Q: What does HISS give for brownmillerite-type In2Sr2O5 (ε_[001] = -1%, uniaxial)?
A: The computed smallest direct gap is 2.998 eV.